According to HSE06 on r2SCAN geometries, an O atom (bonded to 1 In, 1 Ga and 1 Zn at 1.82 to 2.13 Å) in reduced-density amorphous InGaZnO4 (ρ = 4.75 g cm⁻³) (defect-free, melt-quenched sample 7) (remark: such values missed their lab check; a learned potential made the glass) has a ¹⁷O C_Q of 5.35 MHz.